Computed values

r2SCAN+rVV10 gives the reaction O-H* + Zr(NMe2)4 → O-Zr(NMe2)3* + HNMe2 (first ligand exchange) on SiO$_2$(101) surface (α-cristobalite) bearing 4.9 OH/nm² as single silanols (lateral cell area of 1.63 nm²) (remark: this method missed its lab check on barriers; no saddle was found; the barrier from the intact adsorbed state is unknown) a ΔE‡ (from the start of the path) of 0.00 eV and an energetic span δE, max(E$_j$ − E$_i$) with state j after state i, desorption included of 0.94 eV. rev-vdW-DF2//r2SCAN+rVV10 gives the reaction [C6H6N]* + MoCl5 → Cl* + [C6H6N]MoCl4 at a full inhibitor layer of aniline (bound by aniline + OH* → C6H6N* + H2O; 4.2 per nm²) on amorphous HfO$_2$ with 6.7 OH/nm² (slab cell with a surface area of 1.19 nm²) (remark: not checked against measurements; one patch of a glass that a learned potential made) a ΔE$_{rxn}$ (separated reactants → adsorbed products) of -1.68 eV. DD-PBE0 on HSE06 geometries predicts that Mn on Ga's site in InGaZnO4 in P2/m (Ga and Zn ordered in rows, charge +1, spin 3/2, about Cs symmetry, nucleus: Ga with 5 O at 1.86 to 2.17 Å, 3.36 Å from the atom with the most spin, mean of 2 alike) (remark: the isotropic part lacks core polarization) has a ⁶⁹Ga isotropic hyperfine coupling of 21.8 MHz and a ⁶⁹Ga anisotropic hyperfine parameter b (A∥ = a + 2b) of 1.34 MHz. r2SCAN ΔSCF on r2SCAN+rVV10 geometries predicts that a Ru atom (in O4Ru; bonded to 4 O, and to 2 Mo of the surface) of reacted RuO4 (split into O3Ru (on Mo) and O (on Mo)) on 0.5 ML O(3-fold hollow)/Mo(110)-(2×1) (adsorbate coverage of 0.89 per nm²) (remark: its lab check passed, but had no case like this; its calibration, in a metal, may not carry over; other products may be lower; less sure for a transition metal in a compound) has a Ru 3d5/2 BE (vs. E$_F$, one-point calibration to experiment) of 281.00 eV. RPBE//rev-vdW-DF2 predicts that the reaction AlH2(Me-amd)* → AlH(Me-amd)* + H* on Ru(0001) (Me-amd: N,N'-dimethylacetamidinate) (remark: this method puts whole depositions too far uphill) has a surface reaction energy ΔE, each adsorbate in its own cell of -0.02 eV.